* amorphous In-Zn oxide (In:Zn = 1:5), O atom (bonded to 1 In and 3 Zn; 3.80 Å from the defect) at interstitial H (charge +1; as a hydroxyl; nearest metals Zn at 2.3 Å, Zn at 2.4 Å, Zn at 2.8 Å, Zn at 2.8 Å and Zn at 2.8 Å): HSE06 on r2SCAN geometries (remark: such values missed their lab check; a learned potential made the glass) ¹⁷O quadrupolar coupling constant C_Q -4.67 MHz
* amorphous oxide with a metal composition of In:Ga:Zn = 5:1:6, O atom (bonded to 1 In and 3 Zn at 1.93 to 2.16 Å) (the higher in coupling of 2 such), sample 6, generated by quenching, no defect introduced: r2SCAN with semicore states (remark: such values missed their lab check; a learned potential made the glass) ¹⁷O quadrupolar coupling constant C_Q 2.51 MHz
* amorphous In-Ga oxide (In:Ga = 1:5), O atom (bonded to 1 In and 2 Ga; 3.44 Å from the defect) at an O vacancy holding one H (charge -1; as H on metal; the missing O was bonded to 1 In and 2 Ga; nearest metals Ga at 1.6 Å, Ga at 2.0 Å, In at 2.2 Å, Ga at 3.3 Å and Ga at 3.3 Å): LAK on r2SCAN geometries (remark: such values missed their lab check; a learned potential made the glass; metals trap two of the electrons, and in HSE06 such forms are almost never as stable as charge +1) ¹⁷O quadrupolar coupling constant C_Q 5.14 MHz
* amorphous oxide with a metal composition of In:Ga:Zn = 1:1:4, O atom (neighbours Ga at 1.94 Å (which has 4 O), Ga at 1.94 Å (4 O), Zn at 2.06 Å (4 O), In at 2.25 Å (5 O); 3.15 Å from the defect) at an O vacancy holding two H (charge 0; as two H on metals; the missing O was bonded to 2 In and 2 Zn; nearest metals In at 2.0 Å, Zn at 2.1 Å, Zn at 2.2 Å, In at 2.9 Å and Ga at 3.1 Å): LAK on r2SCAN geometries (remark: such values missed their lab check; a learned potential made the glass) ¹⁷O quadrupolar coupling constant C_Q -2.40 MHz, electric field gradient asymmetry parameter 0.54